DD-RSH-CAM with spin-orbit coupling gives AsBa3Br3 [P2/m, monoclinic] a calculated VBM–CBM gap of 2.42 eV.

PBEsol gives Ca5SnSb2 [I4/mcm] a calculated VBM–CBM gap of 0.00 eV.

a learned potential, harmonic, on a structure that the potential relaxed and DFT didn't gives Na2Sn2O3 [P1] (element: Na) a wavenumber of the lowest-lying q = 0 optical phonon computed with an ML potential (negative for an unstable mode) of 106 cm-1, a highest Γ-point phonon frequency without LO-TO splitting (machine-learning potential) of 643 cm-1, a lowest vibrational wavenumber among modes that double the unit cell (machine-learned force field, negative when imaginary) of 27 cm-1, an imaginary soft-mode frequency from an ML potential (most negative value, 0 if none) of 0 cm-1, a highest phonon frequency from a machine-learned interatomic potential of 714 cm-1 and a MLIP-predicted mean phonon wavenumber of 253 cm-1.

r2SCAN gives BaPdPb3 [I4mm] a calculated VBM–CBM gap of 0.00 eV.